Simulation summary

| compound | case | method | average interatomic distance in the bonds that stretch [Å] |
|---|---|---|---|
| α-cristobalite SiO<sub>2</sub>(101) surface with 4.9 single silanol groups per nm² | band of the antisymmetric Si-C stretch of CH3 bonded to Si (mixed with the rock of CH3 bonded to Si; one mode per cell) at the reacting site before the step O-SiMe3* + ZnEt2 → O-ZnEt* + SiMe3Et (earlier: SiMe3(NMe2) binds at O-H and loses NMe2 as HNMe2), 1.6 nm² per periodic cell | rev-vdW-DF2 | 1.871 |